At the HSE06 level, PdCaSeO6 [P312] shows a calculated minimum direct energy gap of 3.52 eV and a calculated E_gap with SO coupling of 3.41 eV.

At the r²SCAN level, ZnAuAg2Ca4 [R-3m] shows a mean atomic volume of 24.4 Å³ per atom.

At the r2SCAN+U level, MgNiGe2O6 [C2/c] shows an average volume of magnesium atoms by Bader partitioning of 4.9 Å^3, an average volume of nickel atoms by Bader partitioning of 9.0 Å^3, an average volume of germanium atoms by Bader partitioning of 7.9 Å^3 and an average volume of oxygen atoms by Bader partitioning of 14.5 Å^3.

At the r²SCAN level, InCu2Ca8 [C2/m] shows a maximum ρλ over the transport axes of 36.5 ×10⁻¹⁶ Ω m².

At the r²SCAN level, Al3Pd2RhHf3 [P-62m] shows a bulk modulus K of 157 GPa.

According to r²SCAN, ScPt6Cu [P4/mmm] has a mean atomic volume of 15.1 Å³ per atom.

According to r2SCAN+rVV10, C12H6N18ORb2 [C2/c] has a Rb 4p orbital occupancy per atom of 6.0, an occupied Rb 4p band center relative to the valence band maximum of -8.30 eV, a C 2p orbital occupancy per atom of 1.9, an occupied C 2p band center relative to the valence band maximum of -5.26 eV, an O 2p orbital occupancy per atom of 5.1 and an occupied O 2p band center relative to the valence band maximum of -3.13 eV.

At the r²SCAN level, W3Ta4 [I4/mmm] shows a formation energy from the elements of -0.07 eV/atom.

At the r²SCAN level, NbAcLiN3 [C2/c] shows an average volume of lithium atoms by Bader partitioning of 3.2 Å^3, an average volume of actinium atoms by Bader partitioning of 21.9 Å^3, an average volume of niobium atoms by Bader partitioning of 10.7 Å^3 and an average volume of nitrogen atoms by Bader partitioning of 16.0 Å^3.

According to r²SCAN, LiNaSeO4 [I-4] has a Se 4p orbital occupancy per atom of 1.4, an occupied Se 4p band center relative to the valence band maximum of -4.76 eV, an O 2p orbital occupancy per atom of 5.0 and an occupied O 2p band center relative to the valence band maximum of -1.64 eV.

At the r²SCAN level, ZnRbFr2F6 [Fm-3m] shows a saturation magnetization of 0.059 T and a spin polarization of the density of states at the Fermi level of -100 %.

At the r2SCAN+rVV10 level, UCe2K3Se6 [C2/m] shows a saturation magnetization of 0.16 T.